At the DFT-r2SCAN level, a (0001)-oriented surface of Mn₂Co₈Pt₁₀B (R-3m) shows a γ_surf of 1.43 J/m2. According to DFT-r2SCAN, a (10-17)-oriented surface of Ba₆AsH₆I₃ (R-3m) has a γ_surf of 0.42 J/m2. According to DFT-r2SCAN, a (111)-oriented surface of CaAuH (Cmcm) has a γ_surf of 0.52 J/m2. At the DFT-r2SCAN level, a (10-10)-oriented surface of Ac₃AsS₃ (R3c) shows a γ_surf of 0.83 J/m2. At the r2SCAN+rVV10 level, a (100)-oriented surface of BiNb₂S₄ (Pmc2₁) shows a γ_surf of 0.40 J/m2. At the DFT-r2SCAN level, a (331)-oriented surface of pyrochlore neodymium zirconate (different surface termination) shows a γ_surf of 1.34 J/m2. According to DFT-r2SCAN, a (10-14)-oriented surface of Ti₃Ir₂AlB₄ (P6₃/mmc) has a γ_surf of 2.57 J/m2. According to DFT-r2SCAN, the (116) surface of SnGe2Si (I-42d) has a γ_surf of 1.01 J/m2. According to r2SCAN+rVV10, the (0001) surface of NiTeSe (P3m1) (no spin) has a γ_surf of 0.33 J/m2. According to DFT-r2SCAN, a (310)-oriented surface of Hf₄TaN₄ (I4/m) has a γ_surf of 1.84 J/m2. According to DFT-r2SCAN, the (001) surface of FeNiSi2 (P21) has a γ_surf of 1.83 J/m2. At the DFT-PBEsol level, a (010)-oriented surface of Ca₅YGe₃ (Imm2) shows a γ_surf of 0.76 J/m2. According to DFT-r2SCAN, a (113)-oriented surface of Fe₃Ni₅Si (P4/mmm) has a γ_surf of 2.34 J/m2. At the DFT-r2SCAN level, a (102)-oriented surface of LuScTi₄Ni₈Pd₁₀ (P4/mmm) (NM calculation) shows a γ_surf of 2.02 J/m2. According to r2SCAN+rVV10, a (10-1)-oriented surface of Ac₂MgHfTe₆ (P2₁/c) has a γ_surf of 0.56 J/m2. According to DFT-r2SCAN, a (311)-oriented surface of Cs₂HfO₃ (Cmcm) has a γ_surf of 0.48 J/m2. According to r2SCAN+rVV10, a (010)-oriented surface of SiSF₂ (Amm2) has a γ_surf of 0.11 J/m2. According to DFT-r2SCAN, a (011)-oriented surface of NbV₃O₁₀ (P2₁) (remark: may be polar) has a γ_surf of 0.60 J/m2. At the DFT-r2SCAN level, the (101) surface of Os4GeSi3 (P21) (remark: may be polar) shows a γ_surf of 2.24 J/m2. At the r2SCAN+rVV10 level, a (01-12)-oriented surface of Tl₂WO₄ (thallium(I) tungstate) (P-3m1) shows a γ_surf of 0.31 J/m2. According to DFT-r2SCAN, a (10-1)-oriented surface of Na₂In₂Te₃ (C2/m) has a γ_surf of 0.27 J/m2. According to DFT-r2SCAN, a (110)-oriented surface of Li₇Ag₃₂InF₄₀ (P-4) (remark: perhaps lowered by a distortion) has a γ_surf of 0.50 J/m2. According to DFT-r2SCAN, a (100)-oriented surface of WIr (P4/mmm) has a γ_surf of 3.46 J/m2. According to r2SCAN+rVV10, a (101)-oriented surface of Ni₃IrGe₄ (Pm) (NM calculation) has a γ_surf of 1.89 J/m2. At the DFT-r2SCAN level, a (230)-oriented surface of TaNb₁₁Si₁₁B (P1) shows a γ_surf of 1.51 J/m2. According to r2SCAN+rVV10, a (230)-oriented surface of ordered InSb₀.₂₅As₀.₇₅ (Pmn2₁) has a γ_surf of 0.58 J/m2. According to DFT-r2SCAN, a (31-1)-oriented surface of ordered Hf₁.₅Zr₁.₅O₅Se (Pc) (remark: may be polar) has a γ_surf of 1.24 J/m2. At the DFT-r2SCAN level, a (210)-oriented surface of SrMnO₃ (strontium manganite) (Pm-3m) shows a γ_surf of 1.46 J/m2. At the DFT-r2SCAN level, the (0001) surface of Cu4Si4As4SeS3 (R3m) (remark: may be polar) shows a γ_surf of 0.42 J/m2. According to DFT-r2SCAN, a (301)-oriented surface of Y₂Nb₂O₇ (I4₁md) (remark: may be polar) has a γ_surf of 1.08 J/m2. At the DFT-r2SCAN level, a (11-23)-oriented surface of LaB₂C (R-3m) shows a γ_surf of 1.24 J/m2. At the DFT-r2SCAN level, a (112)-oriented surface of Ni₅Be₆ (Immm) (NM calculation) shows a γ_surf of 2.55 J/m2.